Calculated properties

When an O atom (neighbours Ga at 1.82 Å (which has 4 O), Zn at 1.98 Å (5 O), In at 2.14 Å (4 O); 2.4 Å from the defect) at an O vacancy (charge 0; the missing O was bonded to 1 In and 2 Ga; nearest metals Ga at 1.6 Å, In at 1.7 Å, Ga at 2.5 Å, Zn at 3.0 Å and Ga at 3.5 Å) in reduced-density amorphous InGaZnO₄ (ρ = 5.53 g cm⁻³) is calculated with HSE06 ΔSCF on r²SCAN geometries (remark: not checked against measurements; a learned potential made the glass), the core-level O 1s binding-energy shift (relative to its element's mean in the defect-free film) is -0.10 eV.